Within PBEsol, In4Sn [P4/nbm] is found to have a volume per atom of 27 Å3/atom.